Simulation summary

At the phonons alone in r²SCAN, at 300 K level, InNi2Sb (Pmma) shows a mean free path of electrons at 300 K in r2SCAN of 14.4 nm.